Simulation summary

Formula	Space group	Case	Functional	Remark	N 1s XPS binding energy shift from the pristine host (initial-state approximation, one atom 3.4 Å away from the defect center) [eV]	Si 2p XPS binding energy shift from the pristine host (initial-state approximation, one atom 3.6 Å away from the defect center) [eV]	Si 2p XPS binding energy shift from the pristine host (initial-state approximation, one atom 4.5 Å away from the defect center) [eV]
β-Si3N4	P63/m	O_{i}-O_{i} complex, charge state -2, at the N site coordinated by 3 Si at 1.73–1.74 Å	r²SCAN	such values missed their lab check	-1.03	-0.88	-1.50